{"compound": "Pt3PdSi4", "space_group": "Pm", "method": "PBEsol", "shortest Pd nearest-neighbour distance [Å]": 2.426, "first-shell Pd bond distance (max.) [Å]": 2.886}